Calculated properties

Within revPBE, SiSn (P3m1) is found to have an electronic DOS in a window of about ±0.4 eV centered on the Fermi energy of 0.158 states/eV per atom. Within PBEsol, neutral interstitial As (As_i) in GaAlNAs (P3m1) (36 atoms/cell) is found to have an electronic DOS in a window of about ±0.4 eV centered on the Fermi energy of 0.130 states/eV per atom. Ti3ZrCrN5 (Cm) was studied in PBEsol (remark: doubtful: the k-mesh, or the interpolation on it, may be too coarse), where its electronic DOS in a window of about ±0.4 eV centered on the Fermi energy equals 0.461 states/eV per atom. Neutral interstitial Si (Si_i) in Pt3Ni5Si8 (Pm) (32 atoms/cell) was studied in PBE, where its electronic DOS in a window of about ±0.4 eV centered on the Fermi energy equals 0.302 states/eV per atom. A Ga atom occupying a Pb lattice site (Ga_Pb) in PbSiGe2 (Pmm2) (site fraction 1/8) was studied in PBE, where its electronic DOS in a window of about ±0.4 eV centered on the Fermi energy equals 0.149 states/eV per atom. Within LDA, Mn9AgIr2N3 (P-3m1) is found to have an electronic DOS in a window of about ±0.4 eV centered on the Fermi energy of 1.243 states/eV per atom, an electron spin polarization in an energy window around E_F of 20.17 % and a largest local magnetic moment (spin contribution) of 2.774 μ_B. Bi substituting for Mo (site 2 of 3) in a sheet of TaMo3Se8 (1 in 9) was studied in PBEsol, where its electronic DOS in a window of about ±0.4 eV centered on the Fermi energy equals 0.379 states/eV per atom. Within PBE, RuPt2 (Immm) is found to have an electronic DOS in a window of about ±0.4 eV centered on the Fermi energy of 1.438 states/eV per atom. NbIrSi (Pnma) was studied in PBEsol, where its electronic DOS in a window of about ±0.4 eV centered on the Fermi energy equals 0.394 states/eV per atom. TiNbAlC (P-3m1) was studied in r2SCAN, where its electronic DOS in a window of about ±0.4 eV centered on the Fermi energy equals 0.323 states/eV per atom. A Ca atom occupying a La lattice site (Ca_La) in LaRu3Si2 (P6/mmm) (site fraction 1/6) was studied in RPBE (remark: doubtful: the cells may differ in a second way, such as a distortion that only some of them made, so their differences needn't come from the stated change), where its electronic DOS in a window of about ±0.4 eV centered on the Fermi energy equals 0.859 states/eV per atom. Within PBEsol, VB2 (Cmmm) is found to have an electronic DOS in a window of about ±0.4 eV centered on the Fermi energy of 0.383 states/eV per atom, an orientationally averaged unscreened plasma frequency of 6.177 eV and a directionally averaged resistivity–mean free path product of 7.120 10⁻¹⁶ Ω m². Within r2SCAN, a Pb atom occupying a Sn lattice site (Pb_Sn) in AgSnSe2 (R-3m) (Pb doping level: 25%) is found to have an electronic DOS in a window of about ±0.4 eV centered on the Fermi energy of 0.296 states/eV per atom. Within PBEsol, a neutral missing Pt atom (v_Pt) (next to 12 Pt) in Pt7Au (Fm-3m) (32 atoms/cell) is found to have an electronic DOS in a window of about ±0.4 eV centered on the Fermi energy of 1.244 states/eV per atom. Within LDA, Ti3Ta2Si3 (Ama2) is found to have an electronic DOS in a window of about ±0.4 eV centered on the Fermi energy of 0.763 states/eV per atom. A Cr atom occupying a Re lattice site (Cr_Re) in Re2B (I4/mcm) (site fraction 1/16) was studied in PBEsol, where its electronic DOS in a window of about ±0.4 eV centered on the Fermi energy equals 0.480 states/eV per atom.